compound	space group	system	functional	remark	energy relative to the Pm structure [meV/atom]
CoRu	Pm-3m	-	SevenNet-l3i5 (machine-learned potential)	-	-15.90
CNNbTa	Amm2	starting from the Amm2 structure	PET-OMAD-S (machine-learned potential)	-	0.00
CoRh	R-3m	-	PET-OMat-S (machine-learned potential)	-	5.15
K2NbO6Ta	P4/mmm	-	PBEsol	-	1.60
Ge2Si	I4/mmm	-	PET-MAD-S 1.6 (machine-learned potential)	-	614.8
ordered Si0.5Ge0.5	P6_3/mmc	-	MACE-MPA-0 (machine-learned potential)	-	342.7
CuAu-ordered GaAlN2	P-4m2	-	PBE	-	9.35
ordered In0.75Ga0.25N	P6_3mc	-	MACE-MPA-0+D3(BJ) (machine-learned potential)	-	-16.61
ordered CdSe0.25Te0.75	R3m	-	bond-order (force field)	-	2.70
2H-silicon carbide	P6_3mc	-	SCAN	doubtful: it includes the strain energy of another functional's geometry	-993.7
AuPt	P-6m2	-	EAM (force field)	-	57.85
GeC	P-6m2	-	AM05	doubtful: it includes the strain energy of another functional's geometry	812.7